Calculated properties

Q: What does rev-vdW-DF2//r2SCAN+rVV10 give for the reaction Cu(dmap)2 → Cu(dmap)* + dmap* (Cu(dmap)2 = bis(1-dimethylamino-2-propoxo)copper) on bare TiN(100) (1.78 nm² cell) (remark: r2SCAN+rVV10 missed its lab check on barriers; a higher saddle may lie on the way; a lower path may exist; a structure isn't fully relaxed; the adsorbed molecule has a nearly broken bond)?
A: The E_a from the adsorbed state is 0.66 eV.

Q: What does optB88-vdW//r2SCAN+rVV10 give for the reaction Ru(tmm)(CO)3 → Ru(tmm)(CO)2* + CO* (Ru(tmm)(CO)3 = tricarbonyl(trimethylenemethane)ruthenium) at a full inhibitor layer of 1,2-ethanedithiol (bound by ethanedithiol → C2H5S2* + ½ H2; 3.2 per nm²) on bare Ru(0001) (1.57 nm² cell) (remark: not checked against measurements; the inhibitors move aside, over an unknown barrier)?
A: The adsorbed-product state energy with respect to the isolated reactants is -1.35 eV.